Task: estimate the PBE+D3(BJ) result for Sn3Se5S (space group No. 146).
Answer: SnS2–SnSe2 mixing energy (P-3m1 endmembers as reference) 3.036 meV per atom and direction-averaged hole mass mh (harmonic mean) 0.571 m0